Simulation summary

WC run on Ga₂Al₂PSb₂As in Pmm2 finished: energy of mixing ΔE_mix (reference states: Ga₂Al₂PAs₃ and Ga₂Al₂PSb₃, both in space group Pmm2) = 24.29 meV per atom